First-principles data

r2SCAN+rVV10 predicts that oxygen vacancy near the Si4O5N2/Si(001) interface (0.8 Å into the amorphous Si4O5N2 from interface 1, total charge 0, reaction: among the atoms of Si-Si + H2, a step that breaks H-H and forms Si-H and Si-H) (remark: one path at one site in one model; not checked against measurements) has an energy change of the reaction (products minus reactants) of -1.99 eV.
r2SCAN+rVV10 gives an O vacancy near the interface of monoclinic-phase HfO2(001) on an amorphous SiO2 layer (2.5 Å into the monoclinic HfO2 from interface 1, total charge 0, reaction: among the atoms of the O vacancy + H2, a step that breaks Hf-H and forms Hf-H and Hf-H) (remark: one path at one site in one model; the start was held apart, and is no minimum; the path dips below its end; the products have a lower arrangement; not checked against measurements) an energy change of the reaction (products minus reactants) of -0.96 eV.
hybrid DFT (HSE06) predicts that an O vacancy near the interface of amorphous SiO2 on amorphous InGaZnO4 (model 2) (1.8 Å into the amorphous SiO2 from interface 1, total charge 0, reaction: Si-Si + H2O → Si-OH + H-Si) (remark: one path at one site in one model; the bonds that change differ from those named; may include a change elsewhere in the stack; not checked against measurements) has an energy change of the reaction (products minus reactants) of -2.18 eV.
hybrid DFT (HSE06) gives an O₂Si-back-bonded Si dangling bond near the SiO2/Si(001) interface of model 2 (0.9 Å into the amorphous SiO2 from interface 1, total charge -1, reaction: Si-H + H in a bond of the channel → bare Si + H2) (remark: one path at one site in one model; the bonds that change differ from those named; an end point may not be fully relaxed; the path dips below its end; this method missed its lab check) an energy change of the reaction (products minus reactants) of 0.86 eV.
RPBE gives a Si DB backed by three C atoms near the 4H-SiC(0001)/Al2O3 interface (0.9 Å into the 4H-SiC from interface 1, the Si face, (0001), of 4H-SiC against Al2O3, total charge 0, reaction: Si• + H2 → Si-H + H) (remark: one path at one site in one model; the end was held apart, and is no minimum; the H2 is bound to the site; the same calculation in HSE06 missed its lab check) an energy change of the reaction (products minus reactants) of 0.32 eV.
DFT (r2SCAN) gives an N vacancy near the interface of Si3N4 on the polar faces of GaN (1.2 Å into the amorphous Si3N4 from interface 1, the Ga face, (0001), of GaN against Si3N4, total charge +2, reaction: H in the N vacancy → the vacancy + H on a nearby anion) (remark: one path at one site in one model; the products have a lower arrangement; not checked against measurements) an energy change of the reaction (products minus reactants) of 0.12 eV.
DFT (r2SCAN) predicts that regular In–O bond near the interface between amorphous InGaZnO4 and amorphous Al2O3 on top of it (2.0 Å into the amorphous InGaZnO4 from interface 1, total charge 0, reaction: among the atoms of In-O + HF, a step that breaks In-O, In-O, In-O, In-O, Zn-O, O-Al and O-H and forms In-O, In-O, In-F, In-O, O-Al, O-Al and O-H) (remark: one path at one site in one model; not checked against measurements) has an energy change of the reaction (products minus reactants) of -0.54 eV.
DFT (r2SCAN) gives an As dangling bond (backed by one As, one Ga and one In) near the interface of Al2O3 on As-terminated In0.5Ga0.5As(001) (1.3 Å into the In0.5Ga0.5As from interface 1, the upper As-terminated (001) face of In0.5Ga0.5As against Al2O3, total charge 0, reaction: As-H + H2O → As-OH + H2) (remark: one path at one site in one model; an end point may not be fully relaxed; the path dips below its end; not checked against measurements) an energy change of the reaction (products minus reactants) of 0.44 eV.